monoclinic ZrO2 [P21/c], Pd on Zr's site, charge +1, spin 1/2, about C1 symmetry, nucleus: Zr with 7 O at 2.03 to 2.39 Å, 2.39 Å from the atom with the most spin
functional: HSE06
remark: not checked against measurements; a lower, rearranged state exists
e²qQ/h (⁹¹Zr): -44.6 MHz
nuclear quadrupole coupling asymmetry η: 0.60